MgPtPdGe (space group F$\bar{4}$3m) by HSE06 -> density of states within about 0.2 eV of the Fermi level 0.355 states/eV per atom, mean Fermi velocity 8.702 10⁵ m/s